| Compound | Symmetry | Case | Method | Remark | Result | expt. |
|---|---|---|---|---|---|---|
| ordered Cd0.4Hg0.6Te | Imm2 | (1 0 0) facet, 6.9 Å film | DFT (PBEsol) | - | ionization potential (IP) 5.0 eV | - |
| anatase titanium dioxide | - | (1 0 1) facet, 3.5 Å film | HSE12s | - | theoretical E_gap 5.2 eV | bulk TiO2 (anatase, I41/amd): band gap 3.21 eV (indirect) |
| B8 magnesium telluride | - | Si_Te, 1 in 24 | DFT (r2SCAN) | - | M_tot per cell 2 μB; largest local spin magnetic moment μ_spin 0.780 μB | - |
| YSi2 | P6/mmm | Ru substituting for Si, 1 in 16 | DFT (PBEsol) | - | density of states within about 0.4 eV of the Fermi energy 0.410 states/eV per atom | - |
| NiPt4 | I4/m | (1 1 0) facet, 12.9 Å film | DFT (r2SCAN) | - | specific surface energy 2.2 J/m2 | - |
| HInK | R-3m | (11-20) facet, 5.1 Å film | DFT (PBEsol) | - | specific surface energy 0.4 J/m2 | - |
| In2SnBr2I2 | P-1 | neutral Sn-on-In antisite, 35-atom cell | DFT (PBEsol) | doubtful | M_tot per cell 0.000 μB; largest local spin magnetic moment μ_spin 0.000 μB | - |
| Ru4ScZr3 | R-3m | - | optB88-vdW | - | density of states within about 0.4 eV of the Fermi energy 0.327 states/eV per atom | - |
| Co5Ti | Cmmm | - | MEAM (force field) | doubtful: it relaxed to a cell whose proportions differ from the given one's by over 8% | V/N 11 A^3/atom | - |
| BaPt3 | R-3m | - | DFT (r2SCAN) | - | E_form -0.7 eV per atom | - |
| AuP4Sn5 | I4/mmm | (1 0 0) facet, 7.8 Å film | rev-vdW-DF2 | - | work function 4.9 eV | - |
| cubic AlPt3 | - | Rh_Al, 1 in 8 | r2SCAN-L | doubtful: it includes the strain energy of another functional's geometry | substitutional energy 3.1 eV | - |
| Al3Hf2Ir | P63/mmc | Pd_Ir, 1 in 6 | hybrid DFT (HSE06) | doubtful: it includes the strain energy of another functional's geometry | substitutional energy 0.6 eV | - |
| SrYAu2Zn2 | P-3m1 | (11-20) surface, 4.5 Å film | vdW-DF2 | doubtful | density of states within about 0.2 eV of the Fermi energy 0.862 states/eV per atom | - |
| CoCr | Pmma | (0 0 1) facet, 17.2 Å film | DFT (r2SCAN) | - | density of states within about 0.2 eV of the Fermi energy 1.054 states/eV per atom | - |
| GeInLa3 | Fmmm | Zn_In, 1 in 6 | DFT (LDA) | - | density of states within about 0.4 eV of the Fermi energy 0.899 states/eV per atom | - |
| Ba2CuPtZn6 | R-3m | - | DFT (r2SCAN) | - | a 6.617 angstrom; cell parameter along the c axis 17.25 angstrom | - |
| Cu6InGa | P-6m2 | neutral Ga-on-Cu antisite (site 2 of 2), 24-atom cell | DFT (r2SCAN) | - | density of states within about 0.4 eV of the Fermi energy 0.288 states/eV per atom | - |
| CoIr2Ni | I-4m2 | - | MACE-MPA-0 (machine-learned potential) | without LO-TO splitting | ω_max(Γ) 200 1/cm | - |
| SSe2 | P1 | Se_S[0] (site 1 of 2), 36-atom cell, S-rich | DFT (LDA) | doubtful: it includes the strain energy of another functional's geometry | E_form 0.0 eV | - |
| Mg2Ga | P31c | Si substituting for Ga (9-fold site), 1 in 18 | hybrid DFT (HSE06) | doubtful: the cells may differ in a second way, such as a distortion that only some of them made, so their differences needn't come from the stated change | density of states within about 0.4 eV of the Fermi energy 0.259 states/eV per atom | - |
| PbSn2S2Se | Cmc21 | (100) surface, 11.3 Å film | DFT (LDA) | - | E_vac − E_CBM 4.0 eV | - |
| As2LaZn2 | P-3m1 | (11-20) facet, 8.5 Å film | DFT (r2SCAN) | - | work function 3.4 eV | - |
| CuHgSeBr | Pmma | Sb substituting for Hg (site 2 of 2), 1 in 8 | AM05 | doubtful: the moment doesn't fit the electron count, so bands are partly filled on this k-mesh | theoretical largest gap near EF 0.680 eV; theoretical energy gap between occupied and unoccupied states 0.000 eV | - |